Computed values

non-crystalline HfO2 layer over a non-crystalline In2O3 underlayer, O atom (bonded to 2 In at 2.19 to 2.22 Å and 2 Hf at 2.28 to 2.35 Å; 0.3 Å into the amorphous In2O3 from the interface) in a stack by PBEsol ΔSCF on HSE06 geometries (remark: atoms' shifts narrowly missed their lab check; one small model of the interface) => core-level O 1s binding-energy shift (relative to the mean line inside the amorphous In2O3) 0.30 eV, initial-state part of the O 1s shift (relative to the mean line inside the amorphous In2O3) 0.24 eV, final-state (screening) part of the O 1s shift (relative to the mean line inside the amorphous In2O3) 0.06 eV